First-principles data

[DFT (PBEsol)] monoclinic ordered HgS0.25Te0.75 (Cm): enthalpy of formation = -0.13 eV/atom
[HSE06 hybrid DFT] orthorhombic AlCuMg (Imma): enthalpy of formation = -0.20 eV/atom
[r2SCAN meta-GGA] orthorhombic Ga4Sr3 (Immm): enthalpy of formation = -0.54 eV/atom
[DFT-LDA] hexagonal IrScTi (P-62m): enthalpy of formation = -0.73 eV/atom
[DFT (PBEsol)] monoclinic PbSi5Sn2 (Cm): enthalpy of formation = 0.20 eV/atom
[r2SCAN+SOC] rhombohedral Al5Ga2P4Sb3 (R3m) (remark: doubtful: it includes the strain energy of another functional's geometry): enthalpy of formation = -0.42 eV/atom
[vdW-DF2] tetragonal Br5ClCs2Ru (I4mm): enthalpy of formation = -1.65 eV/atom
[DFT (PBEsol)] SrZrAu2 (P4/mmm): enthalpy of formation = -0.56 eV/atom